hydrogen interstitial (H_i) in amorphous InGaZnO4, 168-atom model no. 5 by DD-PBE0 (remark: a learned potential made the glass; not checked against measurements) -> transition level below conduction band (+1/-1, between each charge's most stable site, counting only the hydride at -1) -0.32 eV, transition level below conduction band (+1/-1, between each charge's most stable site) 0.16 eV
the reaction RuF* → Ru* + F* on Ru(0001) precovered with 7.9 SiF per nm², 1.02 nm² cell by r2SCAN+rVV10//rev-vdW-DF2 (remark: the same calculation in rev-vdW-DF2 missed its lab check on clean surfaces' barriers; the layer rearranges into a lower form than its reference; the layer has a lower arrangement that the search missed; the barrier may be too high, as the path starts above the reactants' lowest state; counts from the reactant's rearranged layer; the top may be too high, as its layer is in a higher form than the reactant's; the search may have missed a lower arrangement of the layer; a lower path, on which other bonds change too, may exist) -> activation barrier from the adsorbed reactant 1.91 eV
clean Si(100)-p(2×2) surface with asymmetric dimers, Cl atom (bonded to Hf; one of 2 alike) of intact adsorbed HfCl4, at a coverage of 0.85/nm² by r2SCAN ΔSCF on r2SCAN+rVV10 geometries (remark: not checked against measurements; at best metastable, as a reacted form is lower) -> initial-state part of the Cl 2p3/2 shift (relative to Cl bonded to Hf in gaseous HfCl4) -0.44 eV
Al(OiPr)3 adsorbed on α-cristobalite SiO2(101) with 4.9 single silanols per nm², non-dissociative adsorption, θ = 0.61 nm⁻² by HSE06-D3//r2SCAN+rVV10 (remark: the same calculation in r2SCAN+rVV10 missed its lab check; counts from the monomer, though the vapour can be largely dimers) -> adsorption energy (negative if bound) -2.18 eV
(010) 180° DW in polar Pca21-phase HfO2, same tetragonal pattern in both domains, half-unit-cell polar-layer offset, 0% strain along a and +1.5% along b, both perpendicular to the polarization by r2SCAN+rVV10 (remark: not checked against measurements) -> calculated band gap (of a single domain, on the supercell's k-mesh) 4.96 eV, calculated band gap (with the walls, on the supercell's k-mesh) 4.92 eV, valence band edge relative to a single domain's 0.05 eV, conduction band edge relative to a single domain's 0.00 eV
bixbyite In2O3, Ga on the In site, In site with S6 symmetry, charge state +2 by DFT (r2SCAN) (remark: rough, as an atom is too loosely held to be harmonic) -> stretching force constant between Ga and O (the 2 nearest O) 9.9 eV/Å², stretching force constant between Ga and O (the 3rd nearest O) 11.0 eV/Å², stretching force constant between Ga and O (the 4th nearest O) 0.6 eV/Å², stretching force constant between Ga and O (the 5th nearest O) 0.4 eV/Å², stretching force constant between Ga and O (the 6th nearest O) 0.6 eV/Å²
O-covered Mo(110) (0.50 ML, threefold sites, 2×1), Al atom (bonded to 2 C and Cl, and to O of the surface) of intact adsorbed AlMe2Cl, at a coverage of 0.89/nm² by RPBE ΔSCF on r2SCAN+rVV10 geometries (remark: not checked against measurements; at best metastable, as a reacted form is lower) -> core-level Al 2p3/2 binding-energy shift (relative to Al bonded to 2 C and Cl in gaseous AlMe2Cl, after adding the adsorbate-free surface's work function) -1.98 eV